First-principles data

At the r²SCAN level, Ag₂CuSbTe₄ (space group I4̄2m) shows an a of 6.233 Å, a c of 12.88 Å, a volumetric mass density of 6.049 g/cc and an average nearest-neighbor distance ⟨dNN⟩ of 2.655 Å.